Simulation summary

According to DFT (PBEsol), ordered Ta0.25Nb0.75B [No. 8] has a volume of 11.2 Å³/atom.